{"compound": "barium strontium oxide Ba2SrO3", "space_group": "Immm", "method": "G0W0 from r²SCAN (with r²SCAN's spin-orbit coupling added)", "calculated least direct gap by G0W0 with spin-orbit coupling [eV]": 4.12, "calculated excess of the least direct gap over the band gap by G0W0 with spin-orbit coupling [eV]": 0.00}
{"compound": "MoTeSe", "space_group": "Pnma", "method": "G0W0 from r²SCAN (with r²SCAN's spin-orbit coupling added)", "calculated least direct gap by G0W0 with spin-orbit coupling [eV]": 1.38, "calculated excess of the least direct gap over the band gap by G0W0 with spin-orbit coupling [eV]": 0.08}